Q: What does PBE+D3 give for a sheet of bismuth selenide (parallel-stacked bilayer, Se on top of Se)?
A: The ionization potential is 5.77 eV.

Task: estimate the LDA result for a sheet of bismuth telluride.
Answer: ionization potential 5.57 eV

Task: estimate the PBE+D3(BJ) result for a sheet of calcium chloride (double layer, interlayer rotation 180°, Cl–Cl eclipsed across the interface).
Answer: ionization potential 8.07 eV

Task: estimate the rSCAN result for a sheet of WSSe (two layers, parallel, S over a hollow) (remark: doubtful).
Answer: ionization potential 4.47 eV

Q: What does PBEsol give for a sheet of HfSSe (two layers, parallel, S over Se)?
A: The ionization potential is 5.71 eV.

Task: estimate the PBEsol result for a sheet of GeBiSbS4 (remark: doubtful).
Answer: ionization potential 5.91 eV

Q: What does PBEsol+D3(BJ) give for a sheet of indium monoselenide (parallel-stacked bilayer, Se on top of Se)?
A: The ionization potential is 5.58 eV.

Q: What does LDA give for a sheet of Ge2Sb2S5 (2L, θ = 180°, S aligned over a deeper S atom)?
A: The ionization potential is 5.55 eV.